crystal  system  theory  electron affinity (EA) [eV]
zinc-blende copper monochloride  (110) facet, 9.4 Å film  HSE  3.73